Calculated properties

According to RPBE on rescaled r2SCAN geometries, a freestanding 0.19 nm (100) film of cubic rhodium in Fm-3m, No. 225 (1 ML thick) (remark: this method missed its lab check on elements' work functions) has a Φ of 5.22 eV.
At the RPBE on rescaled r2SCAN geometries level, a free-standing wire, 0.82 nm across and running along [100], of cubic rhodium aluminide in Pm-3m, No. 221 (Al6Rh6 per period, 12 atoms in total) (remark: this method missed its lab check on elements' work functions) shows a Φ of 4.11 eV.
According to r²SCAN, a free-standing wire, 0.46 nm across and running along [100], of cubic tantalum in Im-3m, No. 229 (3 atoms per unit cell) (remark: this method missed its lab check on elements' work functions; magnetic here, unlike the bulk, perhaps spuriously) has a Φ of 3.72 eV.
According to r2SCAN+rVV10, pseudomorphic Zn on Cu(110) (1 monolayer) has an electron work function of 4.16 eV, a minimum first-layer–substrate Cu distance of 2.49 Å, a QTAIM (Bader) charge per atom of the first layer of 0.13 e and an absolute Hirshfeld spin moment per atom of the top layer of 0.00 Bohr magnetons.
At the rev-vdW-DF2 level, an adlayer of atomic Si on Si-terminated ZrSi2(021) (axes c < a < b) (0.92 nm² cell) (remark: lies above a mixture of thinner and denser layers in rev-vdW-DF2) shows a Φ at 4.4 adsorbates per nm² of 5.00 eV, an average net Bader charge on each adsorbate at 4.4 nm^-2 of -0.06 e, a Φ at 7.6 adsorbates per nm² of 4.96 eV, an average net Bader charge on each adsorbate at 7.6 nm^-2 of -0.11 e, a Φ at 8.7 adsorbates per nm² of 5.01 eV and an average net Bader charge on each adsorbate at 8.7 nm^-2 of -0.10 e.
According to r2SCAN+rVV10, the NiAl(110) surface carrying 8.7 adsorbed iodine atoms per nm², with no adsorbates beforehand (cell area 0.92 nm²) (remark: a rebuilt layer, which a real surface needn't reach; this method missed its lab check on level shifts) has an electron work function of 5.09 eV and a work function change upon surface modification of 0.22 eV.
According to rev-vdW-DF2, N(CH3)2(ads) on Ti5Si3(0001), mixed Si–Ti termination (A = 1.44 nm²) (remark: the surface itself rearranges) has a Φ at 4.9 adsorbates per nm² of 3.32 eV and an average net Bader charge on each adsorbate at 4.9 nm^-2 of -0.54 e.
According to RPBE//r2SCAN+rVV10, S-covered Mo(100) at a coverage of 5.1 S atoms/nm², starting from the clean surface (cell area 0.79 nm²) (remark: r2SCAN+rVV10 missed its lab check on level shifts; r2SCAN+rVV10's magnetism here may be an artefact) has an electron work function of 3.88 eV and a work function change upon surface modification of -0.02 eV.